{"compound": "Ca2YS3", "space_group": "P-3m1", "method": "SCAN+rVV10", "V/N [Å³ per atom]": 22.1}
{"compound": "HfZr2Pt3Sn3", "space_group": "Amm2", "method": "r2SCAN meta-GGA", "V/N [Å³ per atom]": 19.8}
{"compound": "Au2GaScO6", "space_group": "P2/m, No. 10", "method": "HISS+SOC", "calculated minimum direct energy gap [eV]": 3.664}
{"compound": "Ti6N", "space_group": "P-31m", "system": "+0.5% biaxial strain in the (0001) plane", "method": "HSE06 hybrid DFT", "lowest optical phonon frequency at Γ (imaginary shown as negative) [cm^-1]": 178.0}